Calculated properties

According to DFT-r2SCAN, monoclinic BaTiO (No. 3) has an E_form of -1.86 eV per atom.
At the DFT-r2SCAN level, Hf3B (P63/mcm) shows an E_form of -0.23 eV per atom.
At the DFT-r2SCAN level, tetragonal SrMgPF (No. 129) shows an E_form of -2.29 eV per atom.
At the r2SCAN+rVV10 level, rhombohedral AlSbO₃ (No. 148) shows an E_form of -2.41 eV per atom.
At the DFT-r2SCAN level, tetragonal Mn₉Pd₉C₂ (No. 84) shows an E_form of -0.24 eV per atom.
At the DFT-r2SCAN level, trigonal LiMgGaAlPbBi (No. 143) shows an E_form of -0.19 eV per atom.
According to DFT-r2SCAN, LiCo4Si8 (Pm-3m) has an E_form of -0.38 eV per atom.
According to DFT-r2SCAN, Gd2TaO5 (P-1) has an E_form of -3.49 eV per atom.